Calculated properties

Compound & Space group & System & Theory & Remark & Result & lab value \\
\hline
monoclinic gallium sesquioxide & - & complex formed by an O vacancy defect and an O vacancy defect, on O bonded to 3 Ga at 1.91 Å on average and O bonded to 3 Ga at 1.87 Å on average, magnetization 1 μB per cell at charge +3 and 0 μB per cell at charge +2, not the lowest-energy form at charge +3 & HSE06 & one charge is never the lowest (negative U); the pair isn't bound at some charges & transition level ε(3+/2+) measured from the VBM 0.81 eV; transition level ε(3+/2+) measured down from the CBM 3.40 eV & - \\
GaN (gallium mononitride) & - & substitutional Br on the N site & HSE06 + a hydrogenic model with r²SCAN's band mass & the host's gap may be too narrow & transition level ε(2+/+) measured from the VBM 3.10 eV; transition level ε(2+/+) measured down from the CBM 0.11 eV; transition level ε(+/0) measured from the VBM 3.19 eV; donor ionization energy (+/0) 0.03 eV & - \\
diamond cubic Si & Fd-3m & Ge on Si's site next to a vacancy of Si, in its lowest form at each charge & HSE06 & the spin is unsure & transition level ε(+/0) measured from the VBM 0.15 eV; dε(+1/0)/dP, referenced to the VBM -80 meV/GPa; pressure coefficient of the (+1/0) transition level relative to the conduction band, as depth below the CBM 62 meV/GPa & - \\
Al_i in amorphous TeO2 & - & mean over the most stable site of each cell & r²SCAN+rVV10 on r²SCAN geometries & not checked against measurements; a learned potential made the glass; a charge between them is left out, as it didn't stay on the guest & transition level ε(3+/+) measured from the VBM 1.74 eV & - \\
isolated Mo atom dissolved in a-SiOC (9% C, no H) & - & mean over the most stable site of each cell & r2SCAN & not checked against measurements; the glass is a bond-switching model & transition level ε(2+/+) measured from the VBM 1.55 eV; transition level ε(+/0) measured from the VBM 2.27 eV & - \\
cubic Y2O3 & Ia-3 & Mo on Y's site, on the 8a site with 6 O neighbours at a mean 2.28 Å & DD-RSH-CAM & less sure for a partly filled d or f shell; the host's gap may be too wide & transition level ε(3+/2+) measured from the VBM 2.59 eV; transition level ε(3+/2+) measured down from the CBM 4.49 eV; transition level ε(2+/+) measured from the VBM 3.29 eV; transition level ε(2+/+) measured down from the CBM 3.79 eV; transition level ε(+/0) measured from the VBM 4.01 eV; donor ionization energy (+/0) 3.07 eV & - \\
AlSb (aluminium antimonide) & - & substitutional Ti on the Al site & HSE06 & spin-orbit coupling matters here, and is left out; less sure for a partly filled d or f shell; this method missed its lab check & acceptor ionization energy (0/-) 0.94 eV; transition level ε(0/-) measured down from the CBM 0.81 eV & - \\
zinc-blende Ge0.5Si0.5 & F-43m & Mn in an interstitial position & r²SCAN with HSE06 band edges & a lower state may be missing; less sure for a partly filled d or f shell; a charge may not be stable & transition level ε(2+/+) measured from the VBM 0.24 eV; transition level ε(2+/+) measured down from the CBM 0.86 eV & - \\
an extra Mo atom in amorphous GeSe2 & - & mean over cells' lowest sites & HSE06 on r²SCAN geometries & not checked against measurements; a learned potential made the glass; the guest binds to a flaw of the glass in some cells; charge or spin leaves the guest in some cells; inside a band & transition level ε(3+/2+) measured from the VBM -0.46 eV & - \\
BN & F-43m & interstitial Si & HSE06 & a lower state may be missing; the guest may have taken a host atom's site; the host's gap may be too narrow; this method missed its lab check & transition level ε(4+/2+) measured from the VBM 0.88 eV; transition level ε(4+/2+) measured down from the CBM 4.91 eV; transition level ε(2+/0) measured from the VBM 2.83 eV; transition level ε(2+/0) measured down from the CBM 2.96 eV & - \\
ZnInGaO4 (IGZO) & R3m & substitutional Pb on the In site & HSE06 & spin-orbit coupling matters here, and is left out; the host's gap may be too narrow; this method missed its lab check & transition level ε(+/-) measured from the VBM 2.67 eV; transition level ε(+/-) measured down from the CBM 0.36 eV & - \\
Mn on Mo's site beside a vacancy of Te in free-standing monolayer 2H-MoTe2 & - & - & r²SCAN+rVV10 + spin-orbit coupling & such values missed their lab check & transition level ε(-/2-) measured from the VBM 1.46 eV; transition level ε(-/2-) measured down from the CBM -0.43 eV; vacuum-referenced (-1/-2) charge transition level -3.48 eV & - \\
2H-tungsten(IV) selenide & - & Al in an interstitial position & HSE06 & a lower state may be missing; this method missed its lab check & transition level ε(2+/+) measured from the VBM 0.32 eV; transition level ε(2+/+) measured down from the CBM 1.19 eV & - \\
anatase TiO2 & I41/amd & Cr on Ti's site, in its lowest form at each charge & HSE06 & not checked against measurements & transition level ε(+/0) measured from the VBM 1.24 eV; dε(+1/0)/dP, referenced to the VBM -8 meV/GPa; pressure coefficient of the (+1/0) transition level relative to the conduction band, as depth below the CBM 6 meV/GPa & - \\
3C-carborundum & F-43m & complex formed by substitutional B on the C site and substitutional B on the Si site, most stable geometry for each charge state & DD-r²SCAN & not checked against measurements & transition level ε(+/0) measured from the VBM 0.19 eV; dε(+1/0)/dP, referenced to the VBM 4 meV/GPa; pressure coefficient of the (+1/0) transition level relative to the conduction band, as depth below the CBM -6 meV/GPa & - \\
hexagonal germanium(IV) oxide & - & substitutional B on the Ge site & DD-RSH-CAM & the host's gap may be too wide; this method missed its lab check & acceptor ionization energy (0/-) 4.26 eV; transition level ε(0/-) measured down from the CBM 4.40 eV & - \\
monoclinic hafnium(IV) oxide & - & complex formed by substitutional F on the O site and an O vacancy defect, on O bonded to 4 Hf at 2.20 Å on average and O bonded to 3 Hf at 2.08 Å on average, magnetization 1 μB per cell at charge +2 and 0 μB per cell at charge +1, not the lowest-energy form at charge +2 & HISS & the pair isn't bound at some charges; this method missed its lab check & transition level ε(2+/+) measured from the VBM 4.04 eV; transition level ε(2+/+) measured down from the CBM 2.53 eV & - \\
ordered Hf0.5Zr0.5O2 & Cmmm & substitutional As on the O site, Wyckoff site 4g with 1 Hf and 2 Zr neighbors at an average distance of 2.10 Å & r²SCAN with HSE06 band edges & the host's gap may be too narrow; this method missed its lab check & transition level ε(3+/-) measured from the VBM 3.11 eV; transition level ε(3+/-) measured down from the CBM 2.18 eV & - \\
alpha-Al2O3 & R-3c & S on O's site & G0W0 from r²SCAN + r²SCAN relaxation energies & the host's gap may be too narrow; not converged with the cell's size; not checked against measurements & transition level ε(2+/+) measured from the VBM 2.39 eV; transition level ε(+/0) measured from the VBM 2.35 eV & - \\
molybdenum ad-atom on a single freestanding sheet of 2H-phase WS2 & - & - & rev-vdW-DF2 & the same atoms are lower as another defect; such values missed their lab check & transition level ε(+/0) measured from the VBM 1.06 eV; donor ionization energy (+/0) 0.81 eV; vacuum-referenced (+1/0) charge transition level -4.87 eV; acceptor ionization energy (0/-) 1.56 eV; transition level ε(0/-) measured down from the CBM 0.30 eV; vacuum-referenced (0/-1) charge transition level -4.37 eV & - \\
GaAl7N8 & Cm & Pt on Al's site, an ordered alloy, on the 2a site with 4 N neighbours at a mean 1.90 Å & r²SCAN with HSE06 band edges & spin-orbit coupling matters here, and is left out; less sure for a partly filled d or f shell; a charge may not be stable; an unsure finite-size correction; the host's gap may be too narrow & transition level ε(3+/2+) measured from the VBM 0.10 eV; transition level ε(3+/2+) measured down from the CBM 5.12 eV & - \\
alpha-Si3N4 & P31c & interstitial Mn & HSE06 & a lower state may be missing; less sure for a partly filled d or f shell; the host's gap may be too narrow; this method missed its lab check & transition level ε(2+/+) measured from the VBM 3.38 eV; transition level ε(2+/+) measured down from the CBM 2.75 eV; transition level ε(+/0) measured from the VBM 4.74 eV; donor ionization energy (+/0) 1.39 eV; acceptor ionization energy (0/-) 5.14 eV; transition level ε(0/-) measured down from the CBM 0.99 eV & - \\
GaP (gallium monophosphide) & - & substitutional Sn on the Ga site & HSE06 & this method missed its lab check & transition level ε(+/0) measured from the VBM 2.18 eV; donor ionization energy (+/0) 0.08 eV & GaP (F-43m): defect level below the conduction band 0.065 eV (for Sn, donor, Ga site, optical or Hall); GaP (zincblende, F-43m): defect level below the conduction band 0.072 eV (for Sn, donor, Ga site) \\
an extra Ca atom in hydrogenated amorphous silicon carbonitride (SiCN:H) with 39% H & - & mean over cells' lowest sites & r²SCAN+rVV10 on r²SCAN geometries & not checked against measurements; the glass is a bond-switching model & transition level ε(2+/0) measured from the VBM 1.56 eV & - \\
an adatom of S on free-standing monolayer SnS (puckered) & - & - & r²SCAN+rVV10 + spin-orbit coupling & one charge is never the lowest in HSE06 (negative U); such values missed their lab check & transition level ε(+/0) measured from the VBM -0.14 eV; donor ionization energy (+/0) 1.93 eV; vacuum-referenced (+1/0) charge transition level -5.11 eV; acceptor ionization energy (0/-) 1.51 eV; transition level ε(0/-) measured down from the CBM 0.28 eV; vacuum-referenced (0/-1) charge transition level -3.46 eV & - \\
O-for-S substitution in suspended single-layer penta-PdS2 & - & - & r²SCAN+rVV10 + spin-orbit coupling & such values missed their lab check & acceptor ionization energy (0/-) 1.77 eV; transition level ε(0/-) measured down from the CBM -0.36 eV; vacuum-referenced (0/-1) charge transition level -3.97 eV & - \\
diamond-cubic Ge & Fd-3m & Sb on Ge's site next to a vacancy of Ge, net spin 1 μB at charge -2 and 0 μB at charge -3 & DD-r²SCAN & less sure for a partly filled level; depends on the cell's size & transition level ε(2-/3-) measured from the VBM 0.54 eV; transition level ε(2-/3-) measured down from the CBM 0.16 eV & - \\
AlN (aluminium nitride) & - & complex formed by substitutional O on the N site and a N vacancy defect, most stable geometry for each charge state & DD-r²SCAN & its two charges lie on unlike sites or axes; not checked against measurements & acceptor ionization energy (0/-) 5.19 eV; dε(0/-1)/dP, referenced to the VBM 13 meV/GPa; pressure coefficient of the (0/-1) transition level relative to the conduction band, as depth below the CBM 31 meV/GPa & - \\
ordered In0.125Al0.875N & Cm & H in an interstitial position, atomically ordered alloy & r²SCAN with HSE06 band edges & a lower state may be missing; the host's gap may be too narrow & transition level ε(+/-) measured from the VBM 3.21 eV; transition level ε(+/-) measured down from the CBM 1.32 eV & - \\
B on In's site in free-standing monolayer InSe & - & - & HSE06 & the defect holds the carrier little better than the perfect sheet does; a charge is only barely stable; such values missed their lab check & transition level ε(2+/+) measured from the VBM -0.07 eV; transition level ε(2+/+) measured down from the CBM 2.33 eV; vacuum-referenced (+2/+1) charge transition level -6.50 eV & - \\
baddeleyite (zirconium(IV) oxide) & - & substitutional Mo on the Zr site, overall spin moment 2 μB when the defect charge is 0, 3 μB when it is -1 & r2SCAN & this method missed its lab check & acceptor ionization energy (0/-) 3.28 eV; transition level ε(0/-) measured down from the CBM 0.88 eV & - \\
Ru_Mo point defect in suspended monolayer 2H-MoS2 & - & - & HSE06 & a charge is only barely stable; such values missed their lab check & transition level ε(2+/+) measured from the VBM 0.02 eV; transition level ε(2+/+) measured down from the CBM 2.20 eV; vacuum-referenced (+2/+1) charge transition level -6.36 eV & - \\